Simulation summary

Calculations on triclinic Li₃Ta₃O₈N in No. 1 (far pair) with MVS yield a cell spin magnetic moment of 2 μ_B and a highest spin moment of any atom of 1.142 μ_B.
With PET-OMat-S (machine-learned potential), we obtain for C2Sn5Pb in Pmm2 (remark: doubtful: the cell and its end members may not have kept one structure) an energy relative to the composition-weighted average of CPb₃ and CSn₃ in their Pmmn forms of 35.58 meV per atom.
Calculations on rhombohedral MgYLuNi₉ in No. 160 with DFT-PBEsol yield an elastic modulus C13 of 98.42 GPa, an elastic modulus C33 of 279.7 GPa, an elastic modulus C44 of 67.66 GPa, a highest zone-center phonon frequency of the computed cell of 335.1 cm⁻¹, a highest spin moment of any atom of 0.213 μ_B and an energy relative to the composition-weighted average of MgY₂Ni₉ and MgLu₂Ni₉ in their R3m forms of -6.918 meV per atom.
Calculations on the (101̄0) facet of trigonal AgAl₅ in No. 164 (7.4 Å film) with PET-OMAD-S (machine-learned potential) yield a surface formation energy of 1.00 J/m2.
When ZnTe (F-43m) is measured, the electron affinity is 3.5 eV (300 K). Calculations on a sheet of ZnTe in R-3m (3 layers) with rVV10 yield an E_vac − E_CBM of 4.57 eV.
Calculations on the (010) facet of monoclinic AgCuGeSe₃ in No. 9 (6.0 Å film) with PET-MAD-S 1.6 (machine-learned potential) yield a surface formation energy of 0.34 J/m2.
In experiments on Fe (δ, Im-3m), the mean surface energy is 2.22 J/m² (high temperature, near melting point). With DFT-r2SCAN, we obtain for the (001) surface of Fe in Fm-3m (10.2 Å film) (remark: doubtful: it includes the strain energy of another functional's geometry) a surface formation energy of 1.19 J/m2.
Calculations on Ti3RhCo2Ir6 in P2/m with DFT-r2SCAN yield a crystallographic density Dx of 15.44 g/cm³, an average nearest-neighbor distance of 2.636 Å, a b lattice parameter of 3.814 Å, an interaxial angle β in the conventional cell of 107.2 degrees, an average distance between Co and its 12 nearest neighbours of 2.667 Å and an average distance between Ir and its 12 nearest neighbours of 2.680 Å.